Simulation summary

Within DFT-r2SCAN, Mg2Co4As3P in Amm2 is found to have a density of states within about 0.4 eV of the Fermi level of 0.399 states/eV per atom, a spin polarisation near the Fermi level of 14.85 % and a largest spin moment on one atom of 0.703 μB.